Within vdW-DF3-opt1, K2PdClBr3 (Amm2) is found to have a calculated lowest direct bandgap of 1.006 eV.